DFT results

compound; space group; case; functional; result
BeZnSTe; Cm; -; DFT (PBEsol); "lattice constant a 12.60 Å; lattice constant b 3.870 Å; lattice constant c 6.769 Å; density 4.782 g/cm³; mean distance to the nearest neighbour 2.253 Å; β of the conventional cell 99.94 °"
PtZnSi2; P-3m1; -; DFT-LDA; "lattice constant a 3.853 Å; lattice constant c 4.972 Å; density 8.225 g/cm³; mean distance to the nearest neighbour 2.463 Å; mean distance from Zn to its 8 nearest neighbours 2.612 Å"
GaAl3PSb3; Cm; -; DFT (PBEsol); "lattice constant a 14.01 Å; lattice constant b 4.231 Å; lattice constant c 7.323 Å; density 4.252 g/cm³; mean distance to the nearest neighbour 2.519 Å; β of the conventional cell 100.1 °"
ScN; I4/mmm; under -3% of biaxial strain in the (001) plane; DFT (PBE); "lattice constant a 3.094 Å; lattice constant c 4.601 Å"
NbRu3; P4/mmm; under -1.6% of biaxial strain in the (001) plane; DFT (PBEsol); "lattice constant a 3.788 Å; lattice constant c 3.922 Å"
Li8HfO6; R-3; N replacing O (N_O), 8.33% N; DFT (PBE); "lattice constant a 5.511 Å; lattice constant c 15.57 Å; mean distance from the doped site to its 6 nearest neighbours 2.097 Å; change in volume per atom 1.448 %"
MoReS2Se2; P1; -; PBE+D3(BJ); "lattice constant a 3.171 Å; lattice constant b 5.543 Å; lattice constant c 12.83 Å"
HfO2; P4_2/nmc; In replacing Hf (In_Hf), 1 in 8; DFT (PBE); "lattice constant a 3.618 Å; lattice constant c 5.241 Å; mean distance from the doped site to its 4 nearest neighbours 2.142 Å; change in volume per atom 1.870 %"